Computed values

Formula, Case, Theory, Remark, "Zn 2p chemical shift in binding energy, referenced to the average of all Zn sites in the defect-free film [eV]"
a-InGaZnO₄ at a low density of 5.53 g/cm³, "Zn atom (with a share of the trapped electrons; neighbours O at 1.94, 2.11 and 2.11 Å; nearest metal In at 2.57 Å; 3.01 Å from the defect) at interstitial H (charge -1; as a hydroxyl; nearest metals Ga at 2.4 Å, Zn at 2.5 Å, Ga at 2.7 Å, In at 2.9 Å and Zn at 3.0 Å)", LAK ΔSCF on r2SCAN geometries, "not checked against measurements; a learned potential made the glass; metals trap two of the electrons, and in HSE06 such forms are almost never as stable as charge +1; includes a lasting rearrangement of the glass; without the cell's charged background, about 0.2 eV higher per unit of positive charge", -0.23